Simulation summary

According to r2SCAN, iridium dissolved at low concentration in ordered TiGe$_{0.5}$Si$_{1.5}$ (C222$_1$, No. 20) has a solution energy of Ir relative to its pure element of -0.58 eV, an Ir dissolution enthalpy under solute-saturated conditions of 1.11 eV and a ΔV$_{rel}$(Ir) of -4.3 Å³.